Computed values

r2SCAN predicts that Sr2Pd5Ag12 in R-3m has a colour CIELAB (L*) of 79, a colour CIELAB (a*) of 2, a colour CIELAB (b*) of 8 and a colour CIELAB (C*) of 8.